First-principles data

According to LDA, LiCa2PO (P4/mmm) has a CBM effective mass of 0.19 m₀.